Simulation summary

Ta2Nb2AsBi3 [C2]
functional: PET-OMAD-S (machine-learned potential)
lowest optical phonon at the zone centre (negative if imaginary): 41.07 cm⁻¹

BaCd2P2 [P-3m1], -0.8% biaxial strain in the (0001) plane
functional: GLLB-SC
hole mass (harmonic mean over directions): 0.222 m_e

fcc Ni, no spin
functional: AM05
remark: doubtful
density of states within about 0.4 eV of the Fermi level: 2.190 states/eV per atom

LuInGa2O6 [P-3m1], -1% biaxial strain in the (0001) plane
functional: DFT (PBEsol)
strain normal to the (0001) plane: 1.074 %

ZrO2 [P42/nmc]
functional: DFT (PBE)
lowest optical phonon at the zone centre (negative if imaginary): 73.16 cm⁻¹
mean electronic relative permittivity: 5.486
long-wavelength refractive index (mean over directions): 2.342
birefringence (extraordinary less ordinary index): -0.158
expt.: electronic permittivity = 4.9 (tetragonal, average over directions); ZrO2 (baddeleyite, P21/c): size of the birefringence = 0.07 (single crystal, at 589 nm); ZrO2 (tetragonal, P42/nmc): refractive index = 2.05 (film, visible region, approximate)

Bi$_{2}$Au [#191]
functional: DFT (PBEsol)
density of states within about 0.2 eV of the Fermi level: 0.496 states/eV per atom
mean Fermi velocity: 9.298 10⁵ m/s

PbSi$_{5}$Ge$_{6}$ [#156], -1.5% uniaxial strain along [0001]
functional: DFT (PBE)
calculated band gap: 0.00 eV

Ge$_{3}$Si [#187], +3% uniaxial strain along [0001]
functional: GFN1-xTB (tight binding)
energy relative to the unstrained cell: 7.334 meV/atom
uniaxial stress, positive in tension: 3.246 GPa